Calculated properties

| Compound | System | Functional | Remark | Energy of mixing from BiSbI6 and BiSbBr6 as such sheets [meV/atom] |
|---|---|---|---|---|
| BiBrI₅Sb | sheet | PBE | doubtful: the cell and its end members may not have kept one structure | 1.215 |